Computed values

[r²SCAN0] Zn6SeTe5 [Pmm2, No. 25]: computed smallest direct gap = 2.921 eV